First-principles data

PbMg26Se27 in Fm-3m / r2SCANh / heat of formation: -1.46 eV per atom
trigonal MgAs₂O₆ in P3̄1m / r2SCAN+rVV10 / heat of formation: -1.84 eV per atom
monoclinic NaGeSbO₅ in C2/c / r2SCAN / heat of formation: -1.82 eV per atom
hexagonal CaAl₃ in P6₃/mmc / r2SCAN / heat of formation: -0.26 eV per atom
monoclinic Nb₈W₂Mo in C2/m / r2SCAN / heat of formation: -0.04 eV per atom
tetragonal Li₂CaSiSe₄ in I4̄2m / r2SCAN+rVV10 / heat of formation: -1.32 eV per atom
Ti6ON2 in P42/mnm / r2SCAN+rVV10 / heat of formation: -1.67 eV per atom
orthorhombic Ti₄In₂C in Pnnm / r2SCAN / heat of formation: -0.43 eV per atom
YMgPd in P-62m / r2SCAN / heat of formation: -0.69 eV per atom
cubic ordered Hf₀.₅Ti₀.₅W₂ in F4̄3m / PBEsol / heat of formation: -0.05 eV per atom
AlTi7N8 in Fm-3m / r2SCAN+rVV10 / heat of formation: -1.91 eV per atom
hexagonal Ce₂Ni₃Ru₃B₄ in P6/mmm / r2SCAN / heat of formation: -0.46 eV per atom
CaRu2Al2B in P4/mmm / r2SCAN / heat of formation: -0.55 eV per atom
tetragonal NiRhP in P4/nmm / r2SCAN / heat of formation: -0.71 eV per atom
monoclinic CoIn₃₁Sn₁₆Se₁₆ in P2 / r2SCAN+rVV10 / heat of formation: -0.26 eV per atom
triclinic Ag₁₆Hg₈Ge₇ReO₃₂ in P1 / r2SCAN / heat of formation: -0.80 eV per atom